First-principles data

DFT (r2SCAN) gives InAl<sub>5</sub>P<sub>3</sub>N<sub>3</sub> [P3m1] a density of 3.334 g/cm^3, an average distance from each atom to its closest neighbor of 2.043 Å, a lattice parameter a of 3.546 Å, a c-axis length of 17.59 Å and a mean bond length between the N site and its 4 nearest neighbours of 2.072 Å.
MEAM (force field) gives VPd<sub>2</sub> [Immm] (-2.4% uniaxial deformation along [001]) a softest optical mode frequency at q = 0 (negative if unstable) of 133.2 1/cm.
DFT (PBEsol) predicts that VZrCN [R3m] has a bulk modulus B of 278 GPa.
PBEsol+D3(BJ) gives Rb2AsCl5 [I4mm, #107] (constrained to the Rb2AsBr5 lattice) an average ε<sub>∞</sub> of 2.627, a directionally averaged long-wavelength refractive index of 1.621 and a birefringence Δn (n<sub>e</sub> − n<sub>o</sub>) of -0.145.
SevenNet-l3i5 (machine-learned potential) predicts that AgAcPb2Se4 [I4/mmm] has a shear modulus (VRH average) of 18.35 GPa, a Young's modulus (Voigt–Reuss–Hill average) of 47.99 GPa, a single-crystal elastic constant C11 of 99.52 GPa, a single-crystal elastic constant C12 of 17.96 GPa, a single-crystal elastic constant C13 of 18.94 GPa and a single-crystal elastic constant C33 of 68.43 GPa.
DFT (r2SCAN) gives Fe<sub>5</sub>Ga [Cmmm] ((001) biaxial strain, ε<sub>∥</sub> = +1.6%, ε<sub>⊥</sub> = 0) a magnetization M of 2.2 μB/atom.
PBEsol+DMFT predicts that Ni<sub>6</sub>TaSb [Cmmm] has a highest long-lived on-site d-electron moment in the paramagnetic (PM) phase of 0.059 Bohr magnetons, a largest instantaneous d-electron local moment of 1.000 Bohr magnetons and a QP mass enhancement of 1.304.
evGW0@r2SCAN predicts that C2BiO3 [C2/m] has a calculated band-gap energy of 4.4 eV.